Formula, Symmetry, Case, Theory, Density of states within about 0.2 eV of the Fermi level [states/eV per atom], Mean Fermi velocity [10⁵ m/s]
TiCu2, P6/mmm, on the lattice of TiAg2, PBEsol, 0.969, 3.312